Calculations on CH₃CH₂CH₂CH₃ surface species on a RuAl(100) slab with aluminum termination with rev-vdW-DF2 (remark: this method missed its lab check on binding energies) yield a harmonic free energy of adsorption at 10 Pa (200 °C) of 0.74 eV, a harmonic free energy of adsorption at 10 Pa (300 °C) of 0.96 eV and a harmonic free energy of adsorption at 10 Pa (400 °C) of 1.18 eV. With r2SCAN+rVV10, we obtain for an N atom (in C7H12HfNO; bonded to 2 C and Hf, and to Hf of the surface) of the adsorbed product of the step O-Hf(C5H5)(NMe2)2* + H2O → O-Hf(C5H5)(NMe2)(OH)* + HNMe2 (earlier: HfCp(NMe2)3 binds at O-H and loses NMe2 as HNMe2) on hydroxylated monoclinic HfO2(-111), with 2.3 terminal OH and 2.3 bridging OH per nm² (coverage 0.76 per nm²) (remark: the product may have lower forms) a shortest bond length N-C of 1.47 Å, a longest bond length N-C of 1.48 Å, a bond length N-Hf of 2.19 Å, a bond length N-Hf (to the surface) of 2.42 Å and a height above the adsorbate-free surface's top heavy atom of 0.7 Å.